At the HSE06 level, Al(Ge) in Y5Ge3 (P63/mcm) (1-in-12 replacement) shows an electronic DOS in a window of about ±0.4 eV centered on the Fermi energy of 0.413 states/eV per atom.